First-principles data

1. HgZnCuBS4 (I-4): DFT (r2SCAN) (remark: without LO-TO splitting) top zone-centre optical mode 627 cm^-1
2. Mg2PN3 (Cmc2_1), +1% uniaxial strain along [001], other dimensions held: r²SCAN+D3(BJ) (remark: without LO-TO splitting) top zone-centre optical mode 1008 cm^-1
3. Al3Ru2Ti (P4/mmm): hybrid DFT (HSE06) (remark: without LO-TO splitting) top zone-centre optical mode 402 cm^-1
4. AgNa2I3 (Immm): SevenNet-l3i5+D3(BJ) (machine-learned potential) (remark: without LO-TO splitting) top zone-centre optical mode 148 cm^-1